AuPo2Cl (Cmcm)
functional: r²SCAN+rVV10
net magnetic moment μ: 0.00 μB/atom

IO2F (P212121)
functional: r²SCAN+D4
net magnetic moment μ: 0.00 μB/atom

MgTi2C (P63/mmc)
functional: r2SCAN
net magnetic moment μ: 0.00 μB/atom

BaLaPd2P2 (P21)
functional: r2SCAN
net magnetic moment μ: 0.00 μB/atom

Bi2ZnO4 (I222)
functional: r2SCAN
net magnetic moment μ: 0.00 μB/atom

YNiAlSi (Cmcm)
functional: r2SCAN
net magnetic moment μ: 0.00 μB/atom

titanium(III) oxide (Ti2O3) (Cmcm)
functional: r²SCAN+rVV10
net magnetic moment μ: 0.00 μB/atom

Cs2S2O3·H2O (C2/m)
functional: r²SCAN+rVV10
net magnetic moment μ: 0.00 μB/atom